a threefold-coordinated Si atom bonded to two Ge and one O close to the interface between a HfO₂/SiO₂ bilayer and Si₀.₇₅Ge₀.₂₅(001) epitaxially strained to Si (0.4 Å into the Si0.75Ge0.25 from interface 4, the lower (001) face of Si0.75Ge0.25 against SiO2, total charge 0, reaction: Si-H + NH3 → Si-NH2 + H2) was studied in HISS + transition-state theory with a kT/h prefactor (remark: one path at one site in one model; the products have a lower arrangement; not checked against measurements), where its log10 k_r (s⁻¹, ZPE-corrected, T = 125 °C) equals -5.7 and its log10 k_r (s⁻¹, ZPE-corrected, T = 400 °C) equals 2.1.
Within r2SCAN+rVV10, the reaction CHO2* → H* + CO2 at a full inhibitor layer of HCOOH (bound by HCOOH → CHO2* + ½ H2; 7.2 per nm²) on Mo(110) (clean surface) (surface cell area 1.54 nm²) (remark: this method missed its lab check on layers' densities and losses; a higher saddle may lie on the way) is found to have an activation barrier of 1.57 eV.
Within hybrid DFT (HSE06), Bi on Zn's site in wurtzite ZnO [P63mc] (in its lowest form at each charge) (remark: not checked against measurements) is found to have a lowest eigenvalue of the elastic dipole tensor in charge state +3, with the Fermi level at the VBM (positive for lattice expansion) of 16.3 eV, an elastic dipole tensor, middle principal component, q = +3, E_F at VBM, positive if the defect expands the lattice of 23.6 eV and a maximum eigenvalue of the elastic dipole tensor P_ij for q = +3 and E_F = E_VBM (positive = expansive) of 23.6 eV.
The reaction [C6H5N]H* + Ta(NtBu)(NMe2)3 → [C6H5N]Ta(NtBu)(NMe2)2* + HNMe2 (Ta(NtBu)(NMe2)3 = (tert-butylimido)tris(dimethylamido)tantalum) at a full inhibitor layer of aniline (bound by aniline → C6H6N* + ½ H2; 1.9 per nm²) on Ru(0001) (clean surface) (surface cell area 1.57 nm²) was studied in r2SCAN+rVV10, where its shorter of the two reacting H-N distances at the TS equals 1.31 Å, its longer reacting H-N distance at the transition state equals 1.31 Å, its shorter of the two reacting Ta-N distances at the TS equals 2.23 Å and its longer reacting Ta-N distance at the transition state equals 2.31 Å.
A Zn atom (bonded to 4 O; 3.03 Å from the defect) at an O vacancy (charge +2; the missing O was bonded to 2 Ga and 2 Zn; nearest metals Ga at 1.8 Å, Zn at 2.3 Å, Zn at 2.6 Å, Ga at 2.6 Å and Zn at 3.0 Å) in amorphous gallium-zinc oxide (2:1 Ga:Zn) was studied in LAK on r2SCAN geometries (remark: such values missed their lab check; a learned potential made the glass; includes a lasting rearrangement of the glass), where its electric quadrupole interaction constant C_Q(⁶⁷Zn) equals -20.8 MHz.
Cr on Ga's site in beta-Ga2O3 [C2/m] (charge +2, spin 1/2, on the Ga site with 4 O at a mean 1.84 Å, about Cs symmetry, nucleus: O with 1 Cr at 1.67 Å and 2 Ga at 2.14 to 2.15 Å, 1.67 Å from the atom with the most spin) was studied in r2SCAN on HSE06 geometries, where its ¹⁷O quadrupole coupling constant equals 3.81 MHz and its atomic spin population (Voronoi partitioning) equals 0.005 electrons.
A Mn atom occupying an In lattice site (Mn_In) in cubic In₂O₃ (charge 0, spin 2, on the In site with 6 O at a mean 2.19 Å, about C2 symmetry, nucleus: In with 6 O at 2.10 to 2.23 Å, 3.87 Å from the atom with the most spin, mean of 2 alike) was studied in PBEsol on HSE06 geometries, where its atomic spin population (Voronoi partitioning) equals 0.006 electrons.
Within r2SCAN + Landauer transport, the hcp Ru(0001) / about 10 Å of melt-quenched TaN / hcp Ru(0001) junction (mean of 3 small samples, listed from the bottom up, close-packed rows parallel) (remark: this method missed its lab check on sharp joins of pure metals; a learned potential made the glass) is found to have a RA product of 4.87 fΩ m².